Calculated properties

compound  space group  functional  result
Pu3O5N  C2/c  r2SCAN+U  mean Bader charge (Pu) 2.47 e; mean Bader charge (N) -1.26 e; mean Bader charge (O) -1.23 e
orthorhombic Y2Ag2Sn3  #63  r²SCAN  mean Bader charge (Y) 1.61 e; mean Bader charge (Ag) -0.50 e; mean Bader charge (Sn) -0.74 e
Y3NiTe  C2/m  r2SCAN+rVV10  mean Bader charge (Y) 1.19 e; mean Bader charge (Ni) -1.96 e; mean Bader charge (Te) -1.61 e
Fe3O4  Imma  r2SCAN+U  mean Bader charge (Fe) 1.74 e; mean Bader charge (O) -1.30 e
cubic Fr2LiTlCl6  #225  r2SCAN+rVV10  mean Bader charge (Fr) 0.88 e; mean Bader charge (Li) 0.92 e; mean Bader charge (Tl) 1.41 e; mean Bader charge (Cl) -0.68 e
rhombohedral Sr3N2  #167  r²SCAN  mean Bader charge (Sr) 1.35 e; mean Bader charge (N) -2.02 e
tetragonal PbAu2Cl8  #97  r2SCAN+rVV10  mean Bader charge (Pb) 1.37 e; mean Bader charge (Au) 0.87 e; mean Bader charge (Cl) -0.39 e
rhombohedral Mg4PtAu2  #166  r²SCAN  mean Bader charge (Mg) 1.58 e; mean Bader charge (Pt) -1.94 e; mean Bader charge (Au) -2.20 e